DFT results

At the HSE06 level, tetragonal IrMnCaGe2 (I-4m2) shows an electronic density of states near the Fermi level (within about 0.4 eV) of 0.339 states/eV per atom, a spin polarization near the Fermi level of 17.40 % and a highest spin moment of any atom of 4.010 Bohr magnetons.

At the AM05 level, KAgF3 (Pnma) shows an electronic density of states near the Fermi level (within about 0.4 eV) of 0.288 states/eV per atom.

According to r²SCAN+rVV10, monoclinic BiIn3Sb2S6 (Cm) has a harmonic average of the effective mass of holes over crystal directions of 0.513 mₑ and a formation energy referenced to the R3m phases of InBiS2 and InSbS2 of -3.134 meV per atom.

At the r2SCAN level, Li2MgZrSe2S2 (P2/m) shows a harmonic average of the effective mass of holes over crystal directions of 0.555 mₑ, a Voigt–Reuss–Hill shear modulus of 33.60 GPa, a modulus of elasticity (Hill average) of 82.82 GPa, a formation energy referenced to the P2/m phases of Li2MgZrSe4 and Li2MgZrS4 of 20.02 meV per atom, a νH of 0.232 and a longitudinal wave velocity of the polycrystalline aggregate of 5.064 km s⁻¹.

According to PBEsol, orthorhombic CoCr(001) surface (Pmma) (8.6 Å thin film) has a surface energy of 3.40 J/m2.

At the rVV10 level, monoclinic ZrHf2S2Se4 (C2/m) shows a bulk modulus of 36 GPa.

At the WC level, copper substituting for nickel (3-fold site) in monoclinic Ni3NbTi4Ge4 (Pm) (sublattice concentration 1/6) (remark: doubtful: it includes the strain energy of another functional's geometry) shows an energy of substitution of 0.60 eV.

According to r2SCAN, monoclinic PtIr2Ge4(001) surface (C2/m) (16.9 Å thin film) has a surface energy of 1.45 J/m2.

At the r2SCAN level, a 2D sheet of TaHf2Se6 shows a unit-cell parameter a of 3.674 Å, a cell parameter along the b axis of 19.14 Å and a thickness t measured between outermost atomic centres of 3.190 Å.

According to PBEsol, monoclinic Al3Ga2AsSb4(010) surface (Cm) (6.4 Å thin film) has a surface energy of 0.64 J/m2.

At the vdW-DF3-opt2 level, tetragonal Rh3Ru(100) surface (I4/mmm) (9.4 Å thin film) (remark: doubtful) shows an electronic density of states near the Fermi level (within about 0.2 eV) of 1.328 states/eV per atom.

At the LDA+U level, hexagonal MnFrBr3 (P6_3/mmc) (remark: not the ground state; doubtful) shows a harmonic average of the effective mass of holes over crystal directions of 0.851 mₑ.